{"formula": "HfIr2Cu", "sg": "P4/mmm", "xc": "PET-MAD-S 1.6 (machine-learned potential)", "ΔE_f [eV per atom]": -0.61}
{"formula": "CsB3S5", "sg": "P1", "xc": "rSCAN", "remark": "doubtful: it includes the strain energy of another functional's geometry", "ΔE_f [eV per atom]": -0.77}
{"formula": "FePd3Ag", "sg": "Cmcm", "xc": "HSE06", "ΔE_f [eV per atom]": -0.23}
{"formula": "Pb2ZnSnTe4", "sg": "P2/m", "xc": "HSE06", "remark": "doubtful: it includes the strain energy of another functional's geometry", "ΔE_f [eV per atom]": -0.33}
{"formula": "NbS2", "sg": "R-3m", "xc": "optB88-vdW", "remark": "doubtful: it includes the strain energy of another functional's geometry", "ΔE_f [eV per atom]": -1.21, "experiment": "NbS2 (phase not stated): formation enthalpy -356 kJ/mol (298.15 K)"}
{"formula": "PbLa2O4", "sg": "Cmcm", "xc": "SevenNet-l3i5 (machine-learned potential)", "ΔE_f [eV per atom]": -2.64}
{"formula": "Ge4H8N2S2", "sg": "C2/c", "xc": "r2SCAN+rVV10+SOC", "ΔE_f [eV per atom]": 0.05}
{"formula": "CrRu3", "sg": "Pm-3m", "xc": "BEEF-vdW", "ΔE_f [eV per atom]": 0.10}